DFT results

According to transition-state theory on optB88-vdW//r²SCAN+rVV10, the reaction OH* + nPrCOOH → C4H7O2* + H2O (nPrCOOH = butanoic acid) on amorphous SiO$_2$ surface with an OH density of 4.1 nm⁻² (supercell area 1.45 nm², p$_{gas}$ = 10 Pa) (remark: r2SCAN+rVV10 missed its lab check on sticking probabilities; one patch of a glass that a learned potential made; the slab has a lower form) has an activation energy of the reaction from the adsorbed state, from the local Arrhenius slope at 250 °C of 1.06 eV, a base-10 logarithm of the unimolecular rate constant from the adsorbed state in s⁻¹ at 250 °C of 2.4, a lg(k$_{rev}$/s⁻¹), T = 250 °C of 7.3 and a log10 of the reactive sticking probability at 250 °C of -2.8.

At the transition-state theory on r²SCAN+rVV10 level, the reaction NH2* + BuSH → SBu* + NH3 (BuSH = butanethiol) on amorphous Si2N2O with 1.7 NH2, 3.4 OH and 3.4 NH per nm² (1.18 nm² cell, gas at 10 Pa) (remark: this method missed its lab check on sticking probabilities; its edge-sharing tetrahedra may be unusually reactive; one patch of a glass that a learned potential made; the slab has a lower form) shows an activation energy of the reaction from the adsorbed state, from the local Arrhenius slope at 250 °C of 1.22 eV, a log10 of the prefactor of the reaction from the adsorbed state in s⁻¹ at 250 °C of 11.5, a base-10 logarithm of the unimolecular rate constant from the adsorbed state in s⁻¹ at 250 °C of -0.2, a lg(k$_{rev}$/s⁻¹), T = 250 °C of 3.5 and a log10 of the reactive sticking probability at 250 °C of -11.2.

At the transition-state theory on ωB97M-V//r²SCAN+rVV10 level, the reaction C3H9OSi* + H2O → C3H10OSi + OH* at a full inhibitor layer of hexamethyldisilazane (bound by SiMe3(NHSiMe3) + H* → SiC3H9* + SiC3H11N; 2.5 per nm²) on amorphous HfO$_2$ surface with an OH density of 6.7 nm⁻² (supercell area 1.19 nm², p$_{gas}$ = 10 Pa) (remark: r2SCAN+rVV10 missed its lab check on layers' densities and losses; one patch of a glass that a learned potential made) shows an activation energy of the reaction from the adsorbed state, from the local Arrhenius slope at 250 °C of 1.06 eV, a base-10 logarithm of the unimolecular rate constant from the adsorbed state in s⁻¹ at 250 °C of 2.2, a lg(k$_{rev}$/s⁻¹), T = 250 °C of 9.6, an Arrhenius-form activation energy for release of the gaseous product from the surface at 250 °C of 0.55 eV, a 250 °C desorption rate constant of the gaseous product, as log10(k/s⁻¹) of 11.9 and a log10 of the reactive sticking probability at 250 °C of -5.5.

At the transition-state theory on optB88-vdW//r²SCAN+rVV10 level, the reaction Hf(NMe2)4 → C8H23HfN4* + H* (by C-H scission; Hf(NMe2)4 = tetrakis(dimethylamido)hafnium) at a full inhibitor layer of methanesulfonic acid (bound by MeSO3H → CH3SO3* + ½ H2; 6.1 per nm²), less one molecule per cell, on clean (110) surface of tungsten (supercell area 1.48 nm², p$_{gas}$ = 10 Pa) (remark: not checked against measurements; a lower path may exist; an unconfirmed saddle; its electronic state is in doubt; the inhibitors move aside, over an unknown barrier; with estimated vibrations) shows an activation energy of the reaction from the adsorbed state, from the local Arrhenius slope at 250 °C of 1.50 eV and a base-10 logarithm of the unimolecular rate constant from the adsorbed state in s⁻¹ at 250 °C of -6.0.

At the transition-state theory on r²SCAN+rVV10 level, the reaction [C4H9S]* + RuCp2 → C5H5* + [C4H9S]Ru(C5H5) (RuCp2 = bis(cyclopentadienyl)ruthenium) at a full inhibitor layer of butanethiol (bound by BuSH → C4H9S* + ½ H2; 5.7 per nm²) on clean (0001) surface of ruthenium (supercell area 1.57 nm², p$_{gas}$ = 10 Pa) (remark: not checked against measurements; a higher saddle may lie on the way; an inhibitor lifts off the surface, over an unknown barrier; from a constrained structure, not a true saddle; includes a rearrangement of the surface; the top may be a constrained point on the way into the layer; with estimated vibrations) shows an activation energy of the reaction from the adsorbed state, from the local Arrhenius slope at 250 °C of 4.00 eV, a log10 of the prefactor of the reaction from the adsorbed state in s⁻¹ at 250 °C of 12.1, a base-10 logarithm of the unimolecular rate constant from the adsorbed state in s⁻¹ at 250 °C of -26.5 and a log10 of the reactive sticking probability at 250 °C of -38.9.

At the transition-state theory on ωB97M-V//r²SCAN+rVV10 level, the reaction Mo(cht)(CO)3 → Mo(cht)(CO)2* + CO (Mo(cht)(CO)3 = tricarbonyl(cycloheptatriene)molybdenum) on amorphous Ta$_2$O$_5$ surface with an OH density of 4.7 nm⁻² (supercell area 1.27 nm², p$_{gas}$ = 10 Pa) (remark: r2SCAN+rVV10 missed its lab check on sticking probabilities; one patch of a glass that a learned potential made; other bonds change too; the slab has a lower form) shows an activation energy of the reaction from the adsorbed state, from the local Arrhenius slope at 250 °C of 1.55 eV, a base-10 logarithm of the unimolecular rate constant from the adsorbed state in s⁻¹ at 250 °C of -2.9, a lg(k$_{rev}$/s⁻¹), T = 250 °C of 4.1 and a log10 of the reactive sticking probability at 250 °C of -8.9.

According to transition-state theory on optB88-vdW//r²SCAN+rVV10, the reaction O-H* + Ru(PhEt)(Et-chd) → O-Ru(PhEt)(Et-chd·H)* (Ru(PhEt)(Et-chd) = (1-ethyl-1,4-cyclohexadiene)(ethylbenzene)ruthenium) on β-phase Si$_3$N$_4$(0001) covered by 6.0 OH and 6.0 NH per nm² (supercell area 1.50 nm², p$_{gas}$ = 10 Pa) (remark: r2SCAN+rVV10 missed its lab check on sticking probabilities; a lower path may exist; the slab has a lower form) has an activation energy of the reaction from the adsorbed state, from the local Arrhenius slope at 250 °C of 0.98 eV, a base-10 logarithm of the unimolecular rate constant from the adsorbed state in s⁻¹ at 250 °C of 2.7, a lg(k$_{rev}$/s⁻¹), T = 250 °C of 9.2 and a log10 of the forward rate per site in s⁻¹ at 250 °C, ignoring the reverse reaction of -2.6.

According to transition-state theory on rev-vdW-DF2//r²SCAN+rVV10, the reaction O-H* + MoO2Cl2 → O-MoO2Cl* + HCl on 4H-SiC(0001), with one OH on each top Si atom (0.98 nm² cell, gas at 10 Pa) (remark: this method missed its lab check on sticking probabilities; a higher saddle may lie on the way; a lower path may exist; on the hexagonally stacked one of this polytype's two terraces) has an activation energy of the reaction from the adsorbed state, from the local Arrhenius slope at 250 °C of 0.61 eV, a base-10 logarithm of the unimolecular rate constant from the adsorbed state in s⁻¹ at 250 °C of 4.4, a lg(k$_{rev}$/s⁻¹), T = 250 °C of 2.4 and a log10 of the reactive sticking probability at 250 °C of -9.8.

According to transition-state theory on rev-vdW-DF2//r²SCAN+rVV10, the reaction [CH3S]* + Ru(tmm)(CO)3 → [CH3S]Ru(tmm)(CO)2* + CO (Ru(tmm)(CO)3 = tricarbonyl(trimethylenemethane)ruthenium) at a full inhibitor layer of methanethiol (bound by MeSH → CH3S* + ½ H2; 6.2 per nm²) on clean TiN (100) facet (supercell area 1.78 nm², p$_{gas}$ = 10 Pa) (remark: not checked against measurements; an unconfirmed saddle; with estimated vibrations) has an activation energy of the reaction from the adsorbed state, from the local Arrhenius slope at 250 °C of 1.87 eV, a base-10 logarithm of the unimolecular rate constant from the adsorbed state in s⁻¹ at 250 °C of -6.8 and a log10 of the reactive sticking probability at 250 °C of -21.7.

At the transition-state theory on ωB97M-V//r²SCAN+rVV10 level, the reaction NH2* + aniline → NHPh* + NH3 on AlN(0001) fully covered by NH$_2$ and NH$_3$ in a 3:1 ratio, one per top Al site (supercell area 1.00 nm², p$_{gas}$ = 10 Pa) (remark: r2SCAN+rVV10 missed its lab check on sticking probabilities; a higher saddle may lie on the way; the polar slab has an unscreened field; the saddle may be that of another motion) shows an activation energy of the reaction from the adsorbed state, from the local Arrhenius slope at 250 °C of 1.87 eV, a base-10 logarithm of the unimolecular rate constant from the adsorbed state in s⁻¹ at 250 °C of -6.0, a lg(k$_{rev}$/s⁻¹), T = 250 °C of 3.6 and a log10 of the reactive sticking probability at 250 °C of -16.7.

At the transition-state theory on rev-vdW-DF2//r²SCAN+rVV10 level, the reaction O-H* + Mo(PhEt)2 → O-Mo(PhEt)(PhEt·H)* (Mo(PhEt)2 = bis(ethylbenzene)molybdenum) at a full inhibitor layer of (dimethylamino)trimethylsilane (bound by SiMe3(NMe2) + H* → SiC3H9* + C2H7N; 2.7 per nm²), less one molecule per cell, on amorphous Al$_2$O$_3$ surface with an OH density of 7.2 nm⁻² (supercell area 1.11 nm², p$_{gas}$ = 10 Pa) (remark: not checked against measurements; crowded by its periodic images; one patch of a glass that a learned potential made; the slab has a lower form; with estimated vibrations) shows an activation energy of the reaction from the adsorbed state, from the local Arrhenius slope at 250 °C of 1.62 eV, a base-10 logarithm of the unimolecular rate constant from the adsorbed state in s⁻¹ at 250 °C of -3.3 and a log10 of the forward rate per site in s⁻¹ at 250 °C, ignoring the reverse reaction of -10.8.

According to transition-state theory on r²SCAN+rVV10, the reaction C4H12NOSi* + H2O → C4H13NOSi + OH* at a full inhibitor layer of bis(dimethylamino)dimethylsilane (bound by SiMe2(NMe2)2 + H* → SiC4H12N* + C2H7N; 2.0 per nm²) on amorphous TiO$_2$ surface with an OH density of 4.1 nm⁻² (supercell area 1.46 nm², p$_{gas}$ = 10 Pa) (remark: this method missed its lab check on layers' densities and losses; a higher saddle may lie on the way; one patch of a glass that a learned potential made) has an activation energy of the reaction from the adsorbed state, from the local Arrhenius slope at 250 °C of 1.03 eV, a log10 of the prefactor of the reaction from the adsorbed state in s⁻¹ at 250 °C of 12.3, a base-10 logarithm of the unimolecular rate constant from the adsorbed state in s⁻¹ at 250 °C of 2.3, a lg(k$_{rev}$/s⁻¹), T = 250 °C of 4.5 and a log10 of the reactive sticking probability at 250 °C of -7.7.

At the transition-state theory on rev-vdW-DF2//r²SCAN+rVV10 level, the reaction Ti(NMe2)4 → C8H23N4Ti* + H* (by C-H scission; Ti(NMe2)4 = tetrakis(dimethylamido)titanium) on clean (111) surface of copper (supercell area 0.88 nm², p$_{gas}$ = 10 Pa) (remark: this method missed its lab check on sticking probabilities; crowded by its periodic images; with estimated vibrations) shows an activation energy of the reaction from the adsorbed state, from the local Arrhenius slope at 250 °C of 0.75 eV, a base-10 logarithm of the unimolecular rate constant from the adsorbed state in s⁻¹ at 250 °C of 6.3, a lg(k$_{rev}$/s⁻¹), T = 250 °C of 10.8 and a log10 of the reactive sticking probability at 250 °C of -6.7.

According to transition-state theory on r²SCAN+rVV10, the reaction MoO2Cl2 → MoO2Cl* + Cl* on clean NiAl (110) facet (supercell area 0.92 nm², p$_{gas}$ = 10 Pa) (remark: this method missed its lab check on sticking probabilities; a higher saddle may lie on the way; a structure isn't fully relaxed) has an activation energy of the reaction from the adsorbed state, from the local Arrhenius slope at 250 °C of 0.15 eV, a log10 of the prefactor of the reaction from the adsorbed state in s⁻¹ at 250 °C of 13.0, a base-10 logarithm of the unimolecular rate constant from the adsorbed state in s⁻¹ at 250 °C of 11.6 and a log10 of the forward rate per site in s⁻¹ at 250 °C, ignoring the reverse reaction of 4.2.

At the transition-state theory on optB88-vdW//r²SCAN+rVV10 level, the reaction Mo(CO)6 → Mo(CO)5* + CO* at a full inhibitor layer of hexafluoroacetylacetone (enol) (bound by Hhfac → C5HO2F6* + ½ H2; 2.6 per nm²), less one molecule per cell, on clean (110) surface of molybdenum (supercell area 1.54 nm², p$_{gas}$ = 10 Pa) (remark: not checked against measurements; from a constrained structure, not a true saddle; the top may be a constrained point on the way into the layer; with estimated vibrations) shows an activation energy of the reaction from the adsorbed state, from the local Arrhenius slope at 250 °C of 0.56 eV, a base-10 logarithm of the unimolecular rate constant from the adsorbed state in s⁻¹ at 250 °C of 8.1, a lg(k$_{rev}$/s⁻¹), T = 250 °C of -8.6 and a log10 of the reactive sticking probability at 250 °C of -0.9.

At the transition-state theory on rev-vdW-DF2//r²SCAN+rVV10 level, the reaction O-H* + HfI4 → O-HfI3* + HI on amorphous MoO3 with 4.1 OH per nm² (a model of molybdenum's native oxide) (1.46 nm² cell, gas at 10 Pa) (remark: this method missed its lab check on sticking probabilities; includes a rearrangement of the surface; one patch of a glass that a learned potential made) shows an activation energy of the reaction from the adsorbed state, from the local Arrhenius slope at 250 °C of 0.48 eV and a base-10 logarithm of the unimolecular rate constant from the adsorbed state in s⁻¹ at 250 °C of 9.0.